[r²SCAN+rVV10] quaternary Heusler TiFeCoSn(1 1 0) surface, 6.3 Å film (remark: doubtful): γ_surf = 1.97 J/m2
[r²SCAN] Sc₄AgAl₃ in Pmmm, #47, neutral Sc-on-Al antisite defect (Sc_{Al}) (site 1 of 2), 32-atom cell: N(E) within ~0.4 eV of E_F = 0.750 states/eV per atom
[HSE] Sr₆Au₉Ag₃Al₁₁Cd in P2, #3: N(E) within ~0.4 eV of E_F = 0.399 states/eV per atom
[r²SCAN] SrAl₂(112̄0) surface in P6/mmm, #191, 6.9 Å film: N(E) within ~0.2 eV of E_F = 0.797 states/eV per atom